Calculated properties

Q: What does TASK give for V_O near the orthorhombic Hf$_{0.5}$Zr$_{0.5}$O$_{2}$(100)/amorphous SiO$_{2}$ interface (0.4 Å from interface 2 on the o-Hf$_{0.5}$Zr$_{0.5}$O$_{2}$ side, site with 1 Hf and 1 Zr neighbours) (remark: one site in one model; the same calculation in HSE06 missed its lab check)?
A: The E(+2/0) − E$_{v}$, orthorhombic Hf$_{0.5}$Zr$_{0.5}$O$_{2}$ is 4.12 eV.